Computed values

At the r2SCAN level, the Mg_Cu–Cl_Cu defect pair in Cu (space group Fm3̄m) (separated by 2.51 Å, their lattice sites by 2.53 Å, 4 host atoms adjacent to both, 108-site supercell) (remark: this method missed its lab check on indium's pairs in Cu and Ag) shows a binding energy (positive for attraction) of 0.232 eV.